Measurements on Ge (Fd-3m) find a shear modulus of 54.5 GPa (isotropic aggregate from single-crystal data), a Young's modulus of 132 GPa, a C11 of 129.2 GPa (single crystal, 293 K, ultrasonic), a C12 of 48.26 GPa (diamond, single crystal, 298 K) and a C44 of 66.799 GPa (diamond, single crystal, 298 K).
Q: What does optB86b-vdW give for diamond-cubic germanium (space group Fd-3m)?
A: The density of states within about 0.4 eV of the Fermi level is 0.050 states/eV per atom, the shear modulus (Hill average) is 41.83 GPa, the Young's modulus (Hill average) is 102.1 GPa, the elastic constant C11 is 102.2 GPa, the elastic constant C12 is 40.09 GPa and the elastic constant C44 is 51.06 GPa.

Q: What does PBE+D3(BJ) give for a nanosheet of ordered W0.5Mo0.5Se2 (space group Pmma) (1-layer)?
A: The ionization potential is 5.17 eV.

Task: estimate the DFT (PBEsol) result for Na2MgSeS (space group I212121).
Answer: electron effective mass 0.26 m_e

Q: What does DFT (PBE) give for InGa2B3N3P3 (space group P31m)?
A: The volume is 12.7 Å³/atom.

Task: estimate the DFT (PBEsol) result for a neutral Sb vacancy defect (Vac(Sb)) (site 2 of 5) in Al6Sb5As (space group Pm) (supercell size: 24 atoms).
Answer: mean outward shift of the defect site's first shell of neighbours -0.233 Å and largest shift of a host atom 0.523 Å

Q: What does DFT (PBE) give for the (100) face of TiW2 (space group Fmmm) (9.5 Å thick)?
A: The density of states within about 0.2 eV of the Fermi level is 1.185 states/eV per atom.

Q: What does DFT (PBEsol) give for a neutral Se vacancy defect (Vac(Se)) in B1 lead selenide (Se-rich environment, 32 atoms per supercell)?
A: The formation energy is 2.16 eV.

Q: What does DFT (r2SCAN) give for the (001) face of ordered ReSi0.5Ge0.5 (space group P21) (9.7 Å thick) (remark: doubtful: it includes the strain energy of another functional's geometry)?
A: The surface energy is 2.25 J/m2.

Q: What does optB88-vdW+U give for Mn2SSe (space group R-3m)?
A: The largest spin moment on one atom is 4.470 μB.

Q: What does DFT (PBE) give for the (11-20) face of AlBAsSb (space group R3m) (3.9 Å thick)?
A: The mean distance to the nearest neighbour is 2.191 Å, the distance between the film's outermost nuclei is 3.022 Å and the shortest distance between two atoms is 1.981 Å.

Q: What does r²SCAN+D3(BJ) give for the (11-20) face of InGaNAs (space group P3m1) (3.6 Å thick)?
A: The electron affinity is 3.72 eV.

Q: What does DFT-LDA give for VMoCo2Si2 (space group Pmn21)?
A: The density of states within about 0.4 eV of the Fermi level is 0.745 states/eV per atom.